Calculated properties

formula, space group, system, theory, DFT-MD volume of the crystalline solid at 1500 K [A^3/atom]
Ti3AlC4, No. 221, "temperature: 1500, phases: crystal", DFT-r2SCAN, 10.52